Calculated properties

Q: What does r2SCAN meta-GGA give for TiTaPt2 (No. 65)?
A: The plasma frequency ωp is 5.22 eV, the RMS Fermi velocity is 5.81 ×10⁵ m/s, the bulk resistivity × electron mean free path is 11.3 ×10⁻¹⁶ Ω m², the smallest principal plasma frequency is 4.03 eV, the max. plasma freq. is 5.78 eV and the resistivity × MFP along the best axis is 9.25 ×10⁻¹⁶ Ω m².

Q: What does r2SCAN meta-GGA give for MnInCr4S8 (No. 216)?
A: The plasma frequency ωp is 2.02 eV, the RMS Fermi velocity is 2.95 ×10⁵ m/s, the bulk resistivity × electron mean free path is 36.9 ×10⁻¹⁶ Ω m² and the transport spin polarisation is 53 %.

Q: What does r2SCAN meta-GGA give for V2IrPt8 (C2/m)?
A: The plasma frequency ωp is 3.29 eV, the RMS Fermi velocity is 2.55 ×10⁵ m/s, the bulk resistivity × electron mean free path is 13.0 ×10⁻¹⁶ Ω m², the smallest principal plasma frequency is 2.83 eV, the max. plasma freq. is 3.70 eV and the resistivity × MFP along the best axis is 10.8 ×10⁻¹⁶ Ω m².

Q: What does r2SCAN meta-GGA give for RhGa (No. 198)?
A: The plasma frequency ωp is 1.17 eV, the RMS Fermi velocity is 2.05 ×10⁵ m/s and the bulk resistivity × electron mean free path is 81.5 ×10⁻¹⁶ Ω m².

Q: What does r2SCAN meta-GGA give for Zr2IrPdCu2Al2 (P-4m2)?
A: The plasma frequency ωp is 3.55 eV, the RMS Fermi velocity is 3.92 ×10⁵ m/s, the bulk resistivity × electron mean free path is 15.6 ×10⁻¹⁶ Ω m², the smallest principal plasma frequency is 3.52 eV, the max. plasma freq. is 3.61 eV and the resistivity × MFP along the best axis is 15.4 ×10⁻¹⁶ Ω m².

Q: What does r2SCAN meta-GGA give for IrCu4Zn (No. 65)?
A: The plasma frequency ωp is 5.27 eV, the RMS Fermi velocity is 5.91 ×10⁵ m/s, the bulk resistivity × electron mean free path is 11.3 ×10⁻¹⁶ Ω m², the smallest principal plasma frequency is 5.05 eV, the max. plasma freq. is 5.39 eV and the resistivity × MFP along the best axis is 10.4 ×10⁻¹⁶ Ω m².

Q: What does r2SCAN meta-GGA give for Ga4Al2Sn (No. 2)?
A: The plasma frequency ωp is 8.86 eV, the RMS Fermi velocity is 12.2 ×10⁵ m/s, the bulk resistivity × electron mean free path is 8.14 ×10⁻¹⁶ Ω m², the smallest principal plasma frequency is 8.06 eV, the max. plasma freq. is 9.90 eV and the resistivity × MFP along the best axis is 6.74 ×10⁻¹⁶ Ω m².

Q: What does r2SCAN meta-GGA give for BaPdTlPb (Cmc21)?
A: The plasma frequency ωp is 3.76 eV, the RMS Fermi velocity is 5.86 ×10⁵ m/s, the bulk resistivity × electron mean free path is 21.6 ×10⁻¹⁶ Ω m², the smallest principal plasma frequency is 3.61 eV, the max. plasma freq. is 3.92 eV and the resistivity × MFP along the best axis is 18.9 ×10⁻¹⁶ Ω m².

Q: What does r2SCAN meta-GGA give for La3IrPd2 (Cmmm)?
A: The plasma frequency ωp is 3.86 eV, the RMS Fermi velocity is 5.01 ×10⁵ m/s, the bulk resistivity × electron mean free path is 17.5 ×10⁻¹⁶ Ω m², the smallest principal plasma frequency is 3.57 eV, the max. plasma freq. is 4.15 eV and the resistivity × MFP along the best axis is 16.2 ×10⁻¹⁶ Ω m².

Task: estimate the r2SCAN meta-GGA result for Li5Pt2Si (No. 115).
Answer: plasma frequency ωp 4.76 eV, RMS Fermi velocity 6.53 ×10⁵ m/s, bulk resistivity × electron mean free path 15.2 ×10⁻¹⁶ Ω m², smallest principal plasma frequency 3.72 eV, max. plasma freq. 5.20 eV and resistivity × MFP along the best axis 13.0 ×10⁻¹⁶ Ω m²

Q: What does r2SCAN meta-GGA give for Co8RuSe8 (Fm-3m)?
A: The plasma frequency ωp is 1.35 eV, the RMS Fermi velocity is 1.67 ×10⁵ m/s and the bulk resistivity × electron mean free path is 49.8 ×10⁻¹⁶ Ω m².

Q: What does r2SCAN meta-GGA give for Ca3Au2Bi (No. 164)?
A: The plasma frequency ωp is 2.55 eV, the RMS Fermi velocity is 4.99 ×10⁵ m/s, the bulk resistivity × electron mean free path is 41.7 ×10⁻¹⁶ Ω m², the smallest principal plasma frequency is 1.95 eV, the max. plasma freq. is 2.81 eV and the resistivity × MFP along the best axis is 35.4 ×10⁻¹⁶ Ω m².